Calculated properties

net deposition reaction 5Mo(CO)6(g) + 6SiH2I2(g) = Mo5Si3(s) + 3SiI4(g) + 30CO(g) + 6H2(g) by ωB97M(2) with measured sublimation enthalpies and rev-vdW-DF2's formation energy of the solid (remark: the same calculation in ωB97M-V missed its lab check) → enthalpy of reaction at 298 K 11.67 eV
reaction Ru(C6H6)(chd)(g) + 3/2 HCHO(g) → Ru(s) + C6H6(g) + 3 C2H2(g) + 3/2 CO(g) + 5/2 H2(g), chd: 1,3-cyclohexadiene by CCSD(T) with measured sublimation enthalpies → enthalpy of reaction at 298 K 5.40 eV
reaction Co(iPr-dad)2(g) + Si2H6(g) → CoSi2(s) + 4 CH3CCH(g) + 4 HCN(g) + 9 H2(g), iPr-dad: 1,4-diisopropyl-1,4-diazabutadiene by ωB97M-V with measured sublimation enthalpies and rev-vdW-DF2's formation energy of the solid (remark: this method missed its lab check) → enthalpy of reaction at 298 K 11.84 eV
reaction WOCl4(g) + 3/2 chd(g) → W(s) + 4/3 C6H6(g) + CO(g) + 4 HCl(g), chd: 1,3-cyclohexadiene by ωB97M(2) with measured sublimation enthalpies (remark: the same calculation in ωB97M-V missed its lab check) → enthalpy of reaction at 298 K 1.82 eV
the reaction TiF4(g) + 3 SiH4(g) → TiSi2(s) + SiF4(g) + 6 H2(g) by ωB97M-V with measured sublimation enthalpies and rev-vdW-DF2's formation energy of the solid (remark: this method missed its lab check) → enthalpy of reaction at 298 K -2.50 eV
reaction Ni(tmeda)Cl2(g) + 10/3 SiH2I2(g) → NiSi(s) + tmeda(g) + 5/3 SiI4(g) + 2/3 SiHCl3(g) + 3 H2(g), tmeda: tetramethylethylenediamine by CCSD(T) with measured sublimation enthalpies and rev-vdW-DF2's formation energy of the solid → enthalpy of reaction at 298 K -1.36 eV
reaction Zn(C2H5)2(g) + 1/2 [CoCl2]2(g) → Co(s) + ZnCl2(g) + C2H4(g) + C2H6(g) by ωB97M(2) with measured sublimation enthalpies (remark: the same calculation in ωB97M-V missed its lab check) → enthalpy of reaction at 298 K -1.72 eV
reaction 5 TiCpCl3(g) + 3 SiCl4(g) + 16 H2(g) → Ti5Si3(s) + 5 CpH(g) + 27 HCl(g) by CCSD(T) with measured sublimation enthalpies and rev-vdW-DF2's formation energy of the solid → enthalpy of reaction at 298 K 25.30 eV
reaction Rh(hfac)(CO)2(g) + 9/2 H2(g) + 3/2 O2(g) → Rh(s) + CF3CHO(g) + CO2(g) + 3 CO(g) + CH4(g) + H2O(g) + 3 HF(g), hfac: hexafluoroacetylacetonate by ωB97M(2) with measured sublimation enthalpies (remark: the same calculation in ωB97M-V missed its lab check) → enthalpy of reaction at 298 K -7.61 eV
reaction Ru(C6H6)(chd)(g) + 3 [AlH(CH3)2]2(g) → RuAl6(s) + 2 C6H6(g) + H2(g) + 6 CH3(g) + 6 CH4(g), chd: 1,3-cyclohexadiene by ωB97M-V with measured sublimation enthalpies and rev-vdW-DF2's formation energy of the solid (remark: this method missed its lab check) → enthalpy of reaction at 298 K 5.61 eV
reaction Cu(acac)2(g) + H2(g) → Cu(s) + Hacac(g) + CH3CCH(g) + CH2CO(g) + H2O(g), Hacac: acetylacetone (enol), acac: acetylacetonate by ωB97M(2) with measured sublimation enthalpies (remark: the same calculation in ωB97M-V missed its lab check) → enthalpy of reaction at 298 K 2.01 eV
the reaction Sc(Me-amd)3(g) + SiHCl3(g) → ScSi(s) + 4 C2H2(g) + 4 HCN(g) + 13/2 H2(g) + N2(g) + 3 HCl(g), Me-amd: N,N'-dimethylacetamidinate by ωB97M-V with measured sublimation enthalpies and rev-vdW-DF2's formation energy of the solid (remark: this method missed its lab check) → enthalpy of reaction at 298 K 20.16 eV
the reaction 1/2 Al(CH3)3(g) + NiCl2(g) → Ni(s) + 1/2 Al(CH3)Cl2(g) + CH3Cl(g) by ωB97M-V with measured sublimation enthalpies (remark: this method missed its lab check) → enthalpy of reaction at 298 K -2.06 eV
the reaction 4 [Al(N(CH3)2)3]2(g) + TaBr5(g) → Al3Ta(s) + 5 Al(N(CH3)2)2Br(g) + 7 HN(CH3)2(g) + 7 CH3NCH2(g) by ωB97M-V with measured sublimation enthalpies and rev-vdW-DF2's formation energy of the solid (remark: this method missed its lab check) → enthalpy of reaction at 298 K 16.74 eV
the reaction Ir(MeCp)(cod)(g) + 51/10 N2H4(g) → Ir(s) + 51/5 HCN(g) + 7 H2(g) + 19/5 CH4(g), cod: 1,5-cyclooctadiene by ωB97M(2) with measured sublimation enthalpies (remark: the same calculation in ωB97M-V missed its lab check) → enthalpy of reaction at 298 K 5.18 eV
the reaction MoCl5(g) + 11/3 SiH3CH3(g) → MoSi2(s) + 5/3 SiCl3CH3(g) + 9/2 H2(g) + 2 CH4(g) by ωB97M(2) with measured sublimation enthalpies and rev-vdW-DF2's formation energy of the solid (remark: the same calculation in ωB97M-V missed its lab check) → enthalpy of reaction at 298 K -7.20 eV